Computed values

CuZnSn₂O₆ in R3 by DFT-LDA → net magnetic moment 0.10 μB/atom
CsCl-type MnPd, (110) in-plane biaxial strain of +1% by mBEEF (remark: not the ground state) → net magnetic moment 2.33 μB/atom
Fr2MoOBr5 in I4mm by HLE17 → net magnetic moment 0.11 μB/atom
CoNiGa2 in P4/mmm by DFT (PBEsol) → net magnetic moment 0.14 μB/atom
La₂Co₄Ge₃As in Amm2 by hybrid DFT (HSE06) → net magnetic moment 0.70 μB/atom
Fe₂NiPb in F4̄3m by DFT (PBEsol) → net magnetic moment 1.32 μB/atom
CrAu₅ in Pmmm by WC → net magnetic moment 0.00 μB/atom
stannite Cu₂MnSnSe₄ in I4̄2m, +2% (001) biaxial strain, out-of-plane dimension fixed by N12 → net magnetic moment 0.59 μB/atom